First-principles data

compound & space group & system & functional & remark & result \\
\hline
amorphous indium-zinc oxide (1:5 In:Zn) & - & O atom (bonded to 4 Zn; 2.90 Å from the defect) at an O vacancy holding two H (charge +2; as one H on metal and a hydroxyl; the missing O was bonded to 4 Zn; nearest metals Zn at 1.9 Å, Zn at 2.0 Å, Zn at 2.2 Å, Zn at 2.4 Å and Zn at 2.7 Å) & r²SCAN & such values missed their lab check; a learned potential made the glass & C_Q(¹⁷O) 0.71 MHz; asymmetry parameter of the nuclear quadrupole interaction 0.39 \\
missing O atom near the interface of amorphous HfO2 with amorphous InGaZnO4 & - & 5.6 Å into the amorphous HfO2 from interface 2, total charge +2, reaction: H in the O vacancy + H on a nearby anion → the vacancy + H2 & HISS & one path at one site in one model; the H2 is bound to the site; only one step of a longer route, starting from an intermediate; not checked against measurements & E_a,fwd 0.22 eV \\
NbSi2 & P6222 & Zn migration by the interstitial mechanism & r²SCAN & - & m_Zn at the TS 0 μB; relaxation volume ΔV_rel at the transition state 18.0 Å3; d_min(Zn-Si) at the TS 2.19 Å; d_min(Zn-Nb) at the TS 2.52 Å \\
amorphous In-Ga-Zn-O (In:Ga:Zn = 10:1:1) & - & In atom (with a share of the trapped electrons; neighbours O at 2.13, 2.19, 2.30, 2.35 and 2.58 Å; nearest metal In at 3.20 Å; 2.01 Å from the defect) at an O vacancy (charge 0; the missing O was bonded to 4 In; nearest metals In at 1.8 Å, In at 2.0 Å, In at 2.4 Å, In at 2.7 Å and In at 3.9 Å) & LAK on r2SCAN geometries & such values missed their lab check, which had only other elements; a learned potential made the glass & ¹¹⁵In NMR quadrupolar coupling parameter C_Q 143 MHz; asymmetry parameter of the nuclear quadrupole interaction 0.34 \\
pristine In0.5Ga0.5As (110) facet & - & surface Ga atom (bonded to 3 As, and to Cl of the adsorbate; 0.4 Å below the adsorbate-free surface's top heavy atom) beside reacted SiCl4 (split into Cl3Si (on As) and Cl (on Ga)), 0.69 nm⁻² coverage & HSE06 ΔSCF on r2SCAN+rVV10 geometries & its lab check passed, but had no case like this; the alloy is an ordered stand-in; its calibration, in a metal, may not carry over; other products may be lower & E_B(Ga 2p3/2) (adsorbate-free surface E_vac = 0, calibrated to one experimental line) 1121.96 eV \\
monoclinic HfO2 & P21/c & Pd on Hf's site, charge +2, spin 1, about C1 symmetry, nucleus: Pd with 6 O at 1.94 to 2.10 Å, part of the defect, 2.0 Å from the atom with the most spin & r2SCAN on HSE06 geometries & - & N↑ − N↓ in the atom's Voronoi cell 0.117 electrons \\
gas-phase protonolysis TS for Ta(CH3O)4(NH2) + NH3 → Ta(CH3O)3(NH2)2 + CH3OH & - & on the singlet potential energy surface & ωB97X-D3(BJ) & - & imaginary frequency magnitude 866 1/cm; total Hirshfeld charge of the reactant 1 fragment -0.01 e \\
amorphous gallium-zinc oxide (1:2 Ga:Zn) & - & O atom (neighbours Ga at 1.85 Å (which has 4 O), Zn at 1.92 Å (4 O), Zn at 1.94 Å (4 O)), pristine, quenched model 1, 1 eV broadening, energies calibrated against the measured ZnO peak & LAK with a full core hole on r2SCAN geometries & such values missed their lab check; a learned potential made the glass & location of the 5th of 5 maxima in the O K-edge absorption cross-section 546.0 eV \\
gas-phase oxidative addition Ru(CH3)Cp(CO) + Cl2 → Ru(CH3)CpCl2(CO) & - & - & r2SCAN-D4//ωB97X-D3(BJ) & the same calculation in ωB97M-V missed its lab check on transition metals' reaction enthalpies & enthalpy of reaction at 298 K -276.0 kJ/mol \\
low-cristobalite SiO2 (101) facet terminated by single silanols at 4.9/nm² & - & C atom (in C4H13N2OSi; bonded to 3 H and N; one of 4 alike) of the adsorbed product of the step O-SiH(NMe2)2* + H2O2 → O-Si(NMe2)2(OH)* + H2O (earlier: SiH(NMe2)3 binds at O-H and loses NMe2 as HNMe2), 0.61 nm⁻² coverage & PBEsol ΔSCF on r2SCAN+rVV10 geometries & its lab check passed, but had no case like this; the product may have lower forms & E_B(C 1s) (adsorbate-free surface E_vac = 0, calibrated to one experimental line) 291.31 eV \\
Si & - & pair made of Li at an interstitial site and a substitutional Au impurity, charge +1, spin 3/2, about C3v symmetry, nucleus: Si with 3 Si at 2.34 Å and 1 Au at 2.42 Å, 2.42 Å from the atom with the most spin & r2SCAN on HSE06 geometries & the ground state is unsure & N↑ − N↓ in the atom's Voronoi cell 0.242 electrons \\
amorphous In-Ga-Zn-O (In:Ga:Zn = 1:1:2) & - & H atom (neighbours In at 1.80 Å (which has 5 O); nearest O at 2.41 and 2.67 Å) at an O vacancy with one H 4.0 Å away (charge 0; as H on metal; the missing O was bonded to 2 In and 2 Zn; the metals nearest to the vacant site are Ga at 1.8 Å, In at 2.0 Å, Zn at 2.1 Å, Zn at 2.8 Å and Zn at 3.3 Å) & r²SCAN & not checked against measurements; a learned potential made the glass; this form is never the stable one in HSE06 & one-third of the trace of the ¹H hyperfine tensor 15.9 MHz; ¹H hyperfine interaction along the principal axis of weakest coupling 14.6 MHz; A_mid(¹H) (hyperfine principal value of intermediate magnitude) 15.4 MHz; ¹H HFCC (largest-magnitude principal component) 17.6 MHz \\